Within LAK, In2TiY2 (Immm, no. 71) is found to have an electronic density of states near the Fermi level (within about 0.2 eV) of 0.475 states/eV per atom, a spin polarization P close to the Fermi level of 30.60 % and a maximum atom-resolved spin moment of 1.283 μB.
Within evGW0@r2SCAN, AgCaSrP (F-43m, no. 216) is found to have a calculated energy band gap of 0.27 eV.
Ga5N3Sb2 (R3m, no. 160) was studied in HSE06 hybrid DFT, where its mean atomic volume equals 17.0 A^3/atom.
BiY6O12 (R-3, no. 148) was studied in HSE12s, where its mean atomic volume equals 13.7 A^3/atom.
Ir2CaGe2 (I4/mmm, no. 139) was studied in GGA-PBEsol (remark: without LO-TO splitting), where its highest-frequency Γ mode without LO–TO splitting equals 285 cm⁻¹.
Within RS-DDH+SOC, Zn4MgSe5 (I-4m2, no. 119) (lattice fixed to that of MgZn4S5) is found to have a calculated Eg (direct) of 3.263 eV.
Cu2SbNS8 (C2) was studied in HSE06+D3(BJ), where its bulk modulus B equals 21 GPa.
SnAgAu2 (P4/mmm, no. 123) was studied in r2SCAN meta-GGA, where its electronic density of states near the Fermi level (within about 0.2 eV) equals 0.269 states/eV per atom, its Fermi-surface average of vF equals 10.42 10⁵ m/s, its Drude ħω_p (rms average over x, y and z) equals 6.967 eV, its bare in-plane plasma frequency ωp,ab equals 6.991 eV, its c-axis Drude plasma frequency equals 6.917 eV and its directionally averaged resistivity–mean free path product equals 12.07 10⁻¹⁶ Ω m².